First-principles data

Li6Sb2Se3S3 in P1 by HSE03 (remark: doubtful: it includes the strain energy of another functional's geometry) → energy of mixing from Li3SbS3 and Li3SbSe3 in the R-3 structure 5.539 meV/atom